monoclinic Ni5Si2 [P2/m], platinum-for-nickel substitution (Pt_{Ni}) (11-fold site), on 1 of 20 sublattice sites by r²SCAN => N(E) within ~0.4 eV of E_F 0.569 states/eV per atom
rhombohedral Mg3Rh3In [R-3m] by WC => N(E) within ~0.4 eV of E_F 0.307 states/eV per atom
tetragonal Y2Mn2ReNiSi4 [I-4] by r²SCAN => N(E) within ~0.4 eV of E_F 0.516 states/eV per atom, DOS spin polarization near E_F -10.18 %, largest local spin magnetic moment μ_spin 3.465 μ_B, mixing energy relative to Y2Mn3NiSi4 and Y2Re3NiSi4 in the P-4m2 structure -18.20 meV/atom
hexagonal Ru3Rh [P-6m2] by PBEsol => N(E) within ~0.4 eV of E_F 0.923 states/eV per atom
cubic RuPdGa2 [Fm-3m], cobalt-for-ruthenium substitution (Co_{Ru}), on 1 of 8 sublattice sites by r²SCAN => N(E) within ~0.4 eV of E_F 0.410 states/eV per atom, DOS spin polarization near E_F 1.20 %, largest local spin magnetic moment μ_spin 1.530 μ_B
monoclinic Pt3Cu [C2/m], neutral nitrogen interstitial defect (N_{i}), supercell size: 36 atoms by r2SCAN+D3(BJ) => N(E) within ~0.4 eV of E_F 0.876 states/eV per atom
trigonal niobium(II) sulfide [P-3m1], silver-for-niobium substitution (Ag_{Nb}), on 1 of 18 sublattice sites by PBEsol => N(E) within ~0.4 eV of E_F 0.564 states/eV per atom
triclinic Sc5Ir3 [P-1] by MS-B86bl => N(E) within ~0.4 eV of E_F 0.687 states/eV per atom
Mg6Pt5Au [P2/m] by HSE06 => N(E) within ~0.4 eV of E_F 0.194 states/eV per atom
tetragonal Au5Ag [P4/mmm], platinum-for-silver substitution (Pt_{Ag}), on 1 of 4 sublattice sites by PBEsol => N(E) within ~0.4 eV of E_F 0.308 states/eV per atom
Ca4Sn2N [I41/amd] by PBEsol => N(E) within ~0.4 eV of E_F 0.481 states/eV per atom
tetragonal TaSn2 [I4/mcm], aluminum-for-tin substitution (Al_{Sn}), on 1 of 16 sublattice sites by HSE12 => N(E) within ~0.4 eV of E_F 0.356 states/eV per atom
tetragonal Co3Pd [P4/mmm] by r²SCAN => N(E) within ~0.4 eV of E_F 0.791 states/eV per atom, DOS spin polarization near E_F -64.46 %, largest local spin magnetic moment μ_spin 2.082 μ_B
monoclinic ScRhNiSi3 [C2/m], tin-for-silicon substitution (Sn_{Si}) (3-fold site), on 1 of 24 sublattice sites by r²SCAN => N(E) within ~0.4 eV of E_F 0.350 states/eV per atom
SrAg6Zn6 [C2/m] by r2SCAN+SOC => N(E) within ~0.4 eV of E_F 0.311 states/eV per atom
trigonal Y3SeS2 [P-3m1], lanthanum-for-yttrium substitution (La_{Y}) (next to 6 S), on 1 of 12 sublattice sites by LDA => N(E) within ~0.4 eV of E_F 0.465 states/eV per atom
rhombohedral Hf2ZrFe9 [R-3m] by vdW-DF-C09 => N(E) within ~0.4 eV of E_F 1.084 states/eV per atom, DOS spin polarization near E_F -10.22 %, largest local spin magnetic moment μ_spin 1.675 μ_B
tetragonal ZrAuAl2 [P4/mmm], palladium-for-gold substitution (Pd_{Au}), on 1 of 8 sublattice sites by PBEsol => N(E) within ~0.4 eV of E_F 0.407 states/eV per atom
cubic Ba3InO [Pm-3m] by r²SCAN => N(E) within ~0.4 eV of E_F 0.755 states/eV per atom
Zr3Ti2TaN6 [C2/m], O substituting for N (site 2 of 2), 1 in 18 by r²SCAN => N(E) within ~0.4 eV of E_F 0.384 states/eV per atom
tetragonal Mg2Pt9Ag [P4/mmm], zinc-for-magnesium substitution (Zn_{Mg}), on 1 of 4 sublattice sites by PBEsol => N(E) within ~0.4 eV of E_F 0.775 states/eV per atom
RuCu8Al3 [P3m1], Au substituting for Cu (site 1 of 8), 3.12% Au by HSE06 => N(E) within ~0.4 eV of E_F 0.275 states/eV per atom
tetragonal Zr4PtCu [P4/mmm], neutral platinum on the zirconium site (Pt_{Zr}) (14-fold site), supercell size: 24 atoms by r²SCAN => N(E) within ~0.4 eV of E_F 0.757 states/eV per atom
hexagonal MnNi6Sb [P-6m2], magnesium-for-manganese substitution (Mg_{Mn}), x_Mg = 16.7% by N12 (remark: not the ground state) => N(E) within ~0.4 eV of E_F 1.093 states/eV per atom, DOS spin polarization near E_F 4.84 %, total spin magnetic moment of the cell 22 μ_B, largest local spin magnetic moment μ_spin 3.317 μ_B
hexagonal Mo3Ru2Ni [P-6m2], neutral molybdenum vacancy defect (v_{Mo}) (next to 6 Mo, 3 Ni and 3 Ru), supercell size: 54 atoms by r²SCAN => N(E) within ~0.4 eV of E_F 0.893 states/eV per atom
trigonal Zr4TiCrN6 [P3m1], carbon-for-nitrogen substitution (C_{N}) (site 3 of 6), on 1 of 24 sublattice sites by r²SCAN => N(E) within ~0.4 eV of E_F 0.299 states/eV per atom, DOS spin polarization near E_F -10.82 %, total spin magnetic moment of the cell 8.824 μ_B, largest local spin magnetic moment μ_spin 2.372 μ_B
orthorhombic IrIn3 [Cmcm], neutral indium vacancy defect (v_{In}) (3-fold site), supercell size: 24 atoms by r2SCAN+SOC => N(E) within ~0.4 eV of E_F 0.418 states/eV per atom
tetragonal ZrMnGa5 [P4/mmm], neutral gallium vacancy defect (v_{Ga}) (12-fold site), supercell size: 28 atoms by r²SCAN => N(E) within ~0.4 eV of E_F 0.368 states/eV per atom, DOS spin polarization near E_F -10.88 %, total spin magnetic moment of the cell 9.578 μ_B, largest local spin magnetic moment μ_spin 2.849 μ_B
monoclinic Ba8RhAu2Cu [P2/m], neutral barium vacancy defect (v_{Ba}) (next to 2 Au and 1 Rh), supercell size: 24 atoms by PBEsol => N(E) within ~0.4 eV of E_F 0.708 states/eV per atom
Rh2Cd5 [Pbam] by rev-vdW-DF2 => N(E) within ~0.4 eV of E_F 0.408 states/eV per atom
cubic uranium trisilicide [Pm-3m], hafnium-for-uranium substitution (Hf_{U}), x_Hf = 12.5% by LDA+SOC => N(E) within ~0.4 eV of E_F 0.785 states/eV per atom
Ta3AlC2 MAX phase, sodium-for-tantalum substitution (Na_{Ta}) (3-fold site), on 1 of 24 sublattice sites by r²SCAN => N(E) within ~0.4 eV of E_F 0.229 states/eV per atom